Simulation summary

Calculations on a substitutional Nb impurity at the Si site in TiSi2 (titanium disilicide) (space group No. 70) with r²SCAN yield a Bader charge of Nb of 0.43 e, a magnetic moment of Nb of 0.0 μB, a relaxation volume of 8.5 Å³, a shortest Nb-Ti distance of 2.60 Å and a shortest Nb-Si distance of 2.65 Å.